DFT results

Calculations on the (100) surface of Sr6ScRu2O12 (space group C2/m) (ending in half a plane of O over O) with r²SCAN yield a surface energy of 1.37 J/m².
With r²SCAN+rVV10, we obtain for the (001) surface plane of monoclinic BK3P2 (space group C2/c) (K termination above P) a surface energy of 0.36 J/m².
Calculations on the (0001) surface plane of rhombohedral PuS (plutonium monosulfide) (space group R-3m) (half a layer of S termination above Pu) with r²SCAN yield a surface energy of 1.55 J/m².
With r²SCAN, we obtain for the (001) surface plane of monoclinic O16P5V2 (space group P2/c) (O termination above PO) a surface energy of 0.76 J/m².
Calculations on the (011) surface plane of orthorhombic TiW (space group Pmmn) (TiW termination above TiW) with r²SCAN yield a surface energy of 2.86 J/m².
With r²SCAN, we obtain for the (100) surface plane of C15 Fe2Hf (space group Fd-3m) (half a layer of Hf termination above 2 Fe) a surface energy of 2.74 J/m².
With r²SCAN, we obtain for the (100) surface plane of orthorhombic MgSO4 (magnesium sulphate) (space group Pnma) (O termination above S and 3 O) a surface energy of 0.96 J/m².
With r²SCAN, we obtain for the (130) surface plane of orthorhombic Bi3GaO6 (space group Cmc2_1) (O termination above Bi2O) a surface energy of 0.41 J/m².
Calculations on the (010) surface plane of orthorhombic iron diselenide (Se termination above Fe) with r²SCAN yield a surface energy of 1.13 J/m².
Calculations on the (101) surface plane of tetragonal AsOYZn (space group P4/nmm) (Y termination above ZnO) with r²SCAN yield a surface energy of 0.93 J/m².
Calculations on the (103) surface plane of tetragonal Ba2F2Mn2OSe2 (space group I4/mmm) (half a layer of MnO termination above Se) with r²SCAN yield a surface energy of 0.58 J/m².
Calculations on the (001) surface plane of orthorhombic Ag2S4SrTi (space group I222) (Ag termination above 2 S) with r²SCAN yield a surface energy of 0.33 J/m².
Calculations on the (111) surface of Ba2Cd2Sb3 (space group C2/m) (ending in Ba over Cd) with r²SCAN+rVV10 yield a surface energy of 0.55 J/m².
Calculations on the (100) surface plane of triclinic CaMn4O15Si5 (space group P-1) (MnO termination above O) with r²SCAN+U yield a surface energy of 1.03 J/m².
Calculations on the (001) surface plane of orthorhombic Au3Hf (space group Pmmn) (2 Au termination above HfAu) with r²SCAN yield a surface energy of 1.39 J/m².
With r²SCAN, we obtain for the (001) surface plane of monoclinic ordered W0.25Mo0.75 (space group C2/m) (Mo termination above Mo, Mo, W, Mo, W, Mo, Mo, Mo, Mo and W) a surface energy of 3.43 J/m².
With r²SCAN, we obtain for the (001) surface plane of monoclinic NbSb2 (niobium diantimonide) (space group C2/m) (Sb termination above Nb) a surface energy of 1.23 J/m².
Calculations on the (100) surface of Ca5Pd2 (space group C2/c) (ending in Ca over Pd) with r²SCAN yield a surface energy of 0.59 J/m².
With r²SCAN, we obtain for the (001) surface plane of monoclinic As2O8SiSr (space group C2/m) (half a layer of Sr termination above O) a surface energy of 0.83 J/m².
With r²SCAN, we obtain for the (111) surface of ErAu (space group Pm-3m) (ending in half a plane of Au over Er) a surface energy of 1.23 J/m².
Calculations on the (11-20) surface of Y3CoAlS7 (space group P63) (ending in Y over YS) with r²SCAN yield a surface energy of 0.81 J/m².
With r²SCAN, we obtain for the (110) surface plane of tetragonal GeZr3 (space group P4_2/n) (2 Zr termination above ZrGe) a surface energy of 1.71 J/m².
Calculations on the (010) surface plane of olivine-type CaGaO4Y (space group Pnma) (half a layer of Ca termination above O) with r²SCAN yield a surface energy of 1.36 J/m².
Calculations on the (001) surface of K3BS3 (space group P21/c) (ending in K over KS) with r²SCAN+rVV10 yield a surface energy of 0.25 J/m².